Simulation summary

- amorphous phase of In-Ga-Zn-O with 2:1:1 cation stoichiometry, O atom (bonded to 3 In; 3.13 Å from the defect) at an O vacancy holding one H (charge +1; as H on metal; the missing O was bonded to 1 In and 2 Ga; nearest metals In at 1.9 Å, Ga at 2.4 Å, Ga at 2.7 Å, Zn at 3.2 Å and Zn at 3.3 Å): LAK on r²SCAN geometries (remark: such values missed their lab check; a learned potential made the glass) ¹⁷O C_Q -4.55 MHz
- amorphous phase of In-Ga-Zn-O with 2:2:1 cation stoichiometry, O atom (bonded to 1 In and 2 Ga; 2.54 Å from the defect) at interstitial H (charge -1; as a hydroxyl; nearest metals In at 2.6 Å, In at 2.6 Å, In at 2.8 Å, Zn at 3.1 Å and In at 3.2 Å): DFT-r2SCAN (remark: such values missed their lab check; a learned potential made the glass; metals trap two of the electrons, and in HSE06 such forms are almost never as stable as charge +1; includes a lasting rearrangement of the glass) ¹⁷O C_Q 4.93 MHz, electric-field-gradient (EFG) asymmetry η 0.47
- amorphous phase of In-Ga-Zn-O with 2:1:3 cation stoichiometry, O atom (bonded to 1 In and 3 Zn; 2.68 Å from the defect) at interstitial H (charge -1; as a hydroxyl; nearest metals Zn at 2.4 Å, Zn at 2.6 Å, In at 2.7 Å, In at 2.7 Å and Zn at 2.8 Å): LAK on r²SCAN geometries (remark: such values missed their lab check; a learned potential made the glass; it may ionize in a larger cell; metals trap two of the electrons, and in HSE06 such forms are almost never as stable as charge +1; includes a lasting rearrangement of the glass) ¹⁷O C_Q 2.98 MHz
- In-Ga-O in the amorphous phase (In:Ga at. ratio 1:1), O atom (bonded to 2 In and 1 Ga; to 3 In and 1 Ga without the defect; 3.78 Å from the defect) at interstitial H (charge -1; as a hydroxyl; nearest metals Ga at 2.4 Å, In at 2.6 Å, In at 2.7 Å, Ga at 2.8 Å and Ga at 2.9 Å): DFT-r2SCAN (remark: such values missed their lab check; a learned potential made the glass; the structure isn't a minimum in HSE06; metals trap two of the electrons, and in HSE06 such forms are almost never as stable as charge +1; includes a lasting rearrangement of the glass; the sign means little, as η is near 1) ¹⁷O C_Q -2.81 MHz, electric-field-gradient (EFG) asymmetry η 0.96
- amorphous phase of In-Ga-Zn-O with 2:1:2 cation stoichiometry, O atom (bonded to 2 In and 1 Zn at 2.02 to 2.14 Å), melt-quench model no. 2, without defects: DFT-r2SCAN (remark: such values missed their lab check; a learned potential made the glass) ¹⁷O C_Q 5.57 MHz, electric-field-gradient (EFG) asymmetry η 0.32
- In-Ga-O in the amorphous phase (In:Ga at. ratio 1:5), O atom (bonded to 1 In and 2 Ga; 3.10 Å from the defect) at an O vacancy (charge 0; the missing O was bonded to 4 Ga; nearest metals Ga at 1.3 Å, Ga at 1.6 Å, Ga at 2.3 Å, Ga at 2.3 Å and Ga at 3.4 Å): LAK on r²SCAN geometries (remark: such values missed their lab check; a learned potential made the glass) ¹⁷O C_Q 5.14 MHz
- low-density amorphous structure of InGaZnO<sub>4</sub> at 5.24 grams per cubic centimetre, O atom (bonded to 1 In, 1 Ga and 1 Zn; 2.75 Å from the defect) at an O vacancy (charge +2; the missing O was bonded to 1 Ga and 2 Zn; nearest metals Zn at 1.9 Å, Zn at 2.0 Å, Ga at 2.2 Å, Zn at 3.3 Å and Ga at 3.5 Å): LAK on r²SCAN geometries (remark: such values missed their lab check; a learned potential made the glass) ¹⁷O C_Q 5.56 MHz
- amorphous phase of In-Ga-Zn-O with 1:3:2 cation stoichiometry, O atom (bonded to 3 Ga; 3.59 Å from the defect) at an O vacancy holding two H (charge 0; as two H on metals; the missing O was bonded to 1 In, 1 Ga and 2 Zn; nearest metals Zn at 1.7 Å, Ga at 1.9 Å, Zn at 2.3 Å, In at 2.4 Å and Zn at 3.5 Å): DFT-r2SCAN (remark: such values missed their lab check; a learned potential made the glass) ¹⁷O C_Q 5.39 MHz, electric-field-gradient (EFG) asymmetry η 0.32
- Ga-Zn-O in the amorphous phase (Ga:Zn at. ratio 1:2), O atom (bonded to 2 Ga and 1 Zn; 3.35 Å from the defect) at interstitial H (charge -1; as H on metal; nearest metals Zn at 1.6 Å, Zn at 1.8 Å, Zn at 2.8 Å, Zn at 3.2 Å and Ga at 3.3 Å): LAK on r²SCAN geometries (remark: such values missed their lab check; a learned potential made the glass; usually not the lowest form at this charge; includes a lasting rearrangement of the glass) ¹⁷O C_Q 5.10 MHz
- amorphous In-Ga-Zn oxide (In:Ga:Zn = 5:1:3), O atom (bonded to 1 In and 2 Ga at 1.84 to 2.16 Å), defect-free, quenched sample 1: DFT-r2SCAN (remark: such values missed their lab check; a learned potential made the glass) ¹⁷O C_Q 5.37 MHz, electric-field-gradient (EFG) asymmetry η 0.55
- In-Ga-O in the amorphous phase (In:Ga at. ratio 3:1), O atom (bonded to 4 In; 2.64 Å from the defect) at interstitial H (charge -1; as H on metal; nearest metals In at 1.9 Å, In at 2.0 Å, In at 3.2 Å, In at 3.4 Å and In at 3.5 Å): DFT-r2SCAN (remark: such values missed their lab check; a learned potential made the glass; usually not the lowest form at this charge) ¹⁷O C_Q 2.38 MHz, electric-field-gradient (EFG) asymmetry η 0.28
- amorphous phase of In-Ga-Zn-O with 1:1:2 cation stoichiometry, O atom (neighbours Ga at 1.91 Å (which has 5 O), Zn at 2.08 Å (4 O), Zn at 2.09 Å (4 O), In at 2.21 Å (6 O); 2.25 Å from the defect) at an O vacancy (charge +2; the missing O was bonded to 1 In, 1 Ga and 2 Zn; nearest metals Zn at 1.7 Å, In at 2.3 Å, Ga at 2.5 Å, Zn at 3.1 Å and Zn at 3.3 Å): DFT-r2SCAN (remark: such values missed their lab check; a learned potential made the glass; includes a lasting rearrangement of the glass) ¹⁷O C_Q -1.76 MHz, electric-field-gradient (EFG) asymmetry η 0.52
- amorphous In-Ga-Zn oxide (In:Ga:Zn = 3:1:1), O atom (bonded to 2 In and 1 Ga at 1.83 to 2.19 Å), defect-free, quenched sample 4: LAK on r²SCAN geometries (remark: such values missed their lab check; a learned potential made the glass) ¹⁷O C_Q 5.14 MHz
- amorphous phase of In-Ga-Zn-O with 3:1:2 cation stoichiometry, O atom (bonded to 2 In and 1 Ga; 1.82 Å from the defect) at interstitial H (charge -1; as a hydroxyl; nearest metals In at 2.4 Å, In at 2.5 Å, Ga at 2.6 Å, Zn at 2.7 Å and Zn at 2.8 Å): HSE06 on r²SCAN geometries (remark: such values missed their lab check; a learned potential made the glass; metals trap two of the electrons, and in HSE06 such forms are almost never as stable as charge +1) ¹⁷O C_Q 5.29 MHz
- amorphous Ga<sub>2</sub>O<sub>3</sub>, O atom (bonded to 3 Ga at 1.83 to 1.93 Å), melt-quench model no. 4, without defects: r²SCAN with semicore states (remark: such values missed their lab check; a learned potential made the glass) ¹⁷O C_Q 4.87 MHz
- amorphous phase of In-Ga-Zn-O with 5:1:6 cation stoichiometry, O atom (bonded to 1 In, 1 Ga and 2 Zn; 2.72 Å from the defect) at an O vacancy holding one H (charge -1; as H on metal; the missing O was bonded to 2 In and 2 Zn; nearest metals Zn at 2.0 Å, Zn at 2.1 Å, In at 2.1 Å, In at 2.3 Å and In at 3.7 Å): HSE06 on r²SCAN geometries (remark: such values missed their lab check; a learned potential made the glass; metals trap two of the electrons, and in HSE06 such forms are almost never as stable as charge +1; includes a lasting rearrangement of the glass) ¹⁷O C_Q 1.40 MHz